r2SCAN+rVV10 run on clean Si0.75Ge0.25(001)-2×1, strained to the lattice of Si (−1.0%), reaction Si2H6(g) → Si2H5* + H* (dissociative adsorption) at the two atoms of one dimer (bare Si and bare Si), 2.36 nm² cell (remark: one random arrangement of the alloy) finished: zero-point correction to the activation barrier (from the adsorbed state) = -0.02 eV, zero-point correction to the transition-state energy (relative to the separated reactants) = 0.00 eV, zero-point correction to the adsorption energy before reaction = 0.02 eV, zero-point correction to the reaction energy (from the separated reactants to the product) = 0.04 eV
r2SCAN+rVV10 run on hydroxylated α-Al2O3(0001), with 15.3 bridging OH per nm², reaction O-H* + AlCl3 → O-AlCl2* + HCl (first ligand exchange), 1.37 nm² cell finished: zero-point correction to the activation barrier (from the adsorbed state) = -0.14 eV, zero-point correction to the transition-state energy (relative to the separated reactants) = -0.10 eV, zero-point correction to the adsorption energy before reaction = 0.05 eV, zero-point correction to the reaction energy (from the separated reactants to the separated products) = -0.12 eV
r2SCAN+rVV10 run on amorphous SiO2 with 4.1 OH per nm², reaction O-H* + O-GaMe2* → (O)2GaMe* + CH4 (later ligand exchange; following O-H* + GaMe3 → O-GaMe2* + CH4; the grafted Ga is bonded to one O and one OH of the surface), 1.45 nm² cell (remark: one patch of a glass that a learned potential made) finished: zero-point correction to the activation barrier = -0.13 eV, zero-point correction to the reaction energy (to the separated products) = -0.04 eV
r2SCAN+rVV10 run on Si(110) surface with all other surface sites capped by H, reaction SbH3(g) → SbH2* + H* (dissociative adsorption) at two bonded surface atoms (bare Si and bare Si), 1.25 nm² slab cell finished: zero-point correction to the activation barrier (from the adsorbed state) = -0.01 eV, zero-point correction to the transition-state energy (relative to the separated reactants) = 0.03 eV, zero-point correction to the adsorption energy before reaction = 0.04 eV, zero-point correction to the reaction energy (from the separated reactants to the product) = 0.09 eV
r2SCAN+rVV10 run on hydrogen-terminated Si(001)-2×1 surface, reaction Si2H6(g) + H* → Si2H5* + H2(g) (exchange with a surface group; the molecule's Si atom gives one of its own H atoms to the leaving group, and takes the surface's) at a surface Ge atom next to Si, 2.36 nm² slab cell finished: zero-point correction to the activation barrier (from the adsorbed state) = -0.12 eV, zero-point correction to the transition-state energy (relative to the separated reactants) = -0.08 eV, zero-point correction to the adsorption energy before reaction = 0.04 eV, zero-point correction to the reaction energy (from the separated reactants to the separated products) = -0.10 eV
r2SCAN+rVV10 run on hydroxylated monoclinic HfO2(-111), with 2.3 terminal OH and 2.3 bridging OH per nm², reaction O-H* + O-HfI3* → (O)2HfI2* + HI (later ligand exchange; following O-H* + HfI4 → O-HfI3* + HI; the grafted Hf is bonded to two O and one OH of the surface), 1.31 nm² cell finished: zero-point correction to the activation barrier = -0.16 eV, zero-point correction to the reaction energy (to the separated products) = -0.17 eV
r2SCAN+rVV10 run on Ru(0001) with 1.0 F per nm² on its terrace, etch step *RuF3 + *F → RuF4(g) (the Ru is an adatom, and takes F from the terrace), 1.01 nm² cell (remark: a structure isn't fully relaxed) finished: zero-point correction to the activation barrier = -0.01 eV
r2SCAN+rVV10 run on I-covered Al(111) (0.9 I atoms per nm² on the terrace), etch step *AlI2 + *I → AlI3(g) (the Al is an adatom, and takes I from the terrace), lateral cell area of 1.10 nm² finished: zero-point correction to the activation barrier = 0.00 eV, zero-point correction to the reaction energy (to the separated products) = 0.00 eV